r2SCAN+rVV10 run on (1 0 0)-oriented BaCS3 surface [#33] finished: surface energy = 0.3 J/m2
r²SCAN run on Nd2O2(CO3) [Cmcm] (remark: 4f moments left out) finished: magnetic moment = 0.0 μB/atom
HSE06+D3 run on WO2F2 [Fmm2] finished: formation energy = -2.4 eV/atom
r²SCAN run on GeNiSr [#62] finished: formation energy = -0.6 eV/atom
r²SCAN run on (0 0 1)-oriented Ca2Li2O10Ta3 surface [#139] finished: work function = 1.6 eV
r²SCAN run on Al4C4Ce [#87] finished: density = 4.44 g/cm³, energy above competing phases = 19 meV/atom, cohesive energy = 5.72 eV/atom
VASP (PBE, half hole) run on oxygen-bridged silicon dimer functionalized with H2N– (left) and –NH2 (right) finished: O 1s shift = -0.98 eV, Si 2p shift of the right atom = 1.56 eV
r²SCAN run on ZrSnW2S6 [P63/m] finished: density = 6.03 g/cm³, cohesive energy = 5.23 eV/atom